amorphous InGaZnO4 of low density (5.53 g/cm³), Zn atom (neighbours O at 1.89, 1.99 and 2.00 Å; H at 1.63 Å; nearest metal Zn at 2.77 Å; 1.63 Å from the defect) at interstitial H (charge -1; as H on metal; nearest metals Zn at 1.6 Å, Zn at 1.7 Å, Zn at 2.5 Å, Zn at 2.9 Å and Zn at 3.1 Å) / LAK on r2SCAN geometries (remark: such values missed their lab check; a learned potential made the glass; usually not the lowest form at this charge; includes a lasting rearrangement of the glass) / zinc-67 quadrupolar coupling C_Q: -14.6 MHz / asymmetry η$_{Q}$ of the quadrupole coupling tensor: 0.64